CuTa2O6 in Pmmm | r2SCAN shifted to the HSE06 gap | E_onset (direct absorption, α = 1/μm) 3.65 eV | calculated offset of the absorption onset above the band gap 0.42 eV | E_onset (direct absorption, α = 10/μm) 4.70 eV | direct optical absorption coefficient α at λ = 589 nm 0.00 per μm | ideal solar conversion efficiency of a 0.5 micron thick PV cell without phonon-assisted absorption 0.8 %
Sr2TeAt2 in P-3m1 | r2SCAN+rVV10 shifted to the HSE06 gap | E_onset (direct absorption, α = 1/μm) 3.78 eV | calculated offset of the absorption onset above the band gap 0.51 eV | E_onset (direct absorption, α = 10/μm) 3.85 eV | direct optical absorption coefficient α at λ = 589 nm 0.00 per μm | ideal solar conversion efficiency of a 0.5 micron thick PV cell without phonon-assisted absorption 0.3 %